clean Pt(111), ordered monolayer of the phosphonic acid C6H6F9O3P (R-PO(OH)2 → RPO3H* + ½ H2, R = 1H,1H,2H,2H-perfluorohexyl), packing density 2.5 molecules/nm², 1 per supercell; rev-vdW-DF2; number of gauche torsions along the tails, N$_g$ 0 per cell; avg. no. of bonds to substrate 2 per molecule; average distance from the adsorbate's O to the surface Pt atoms it is bonded to 2.15 Å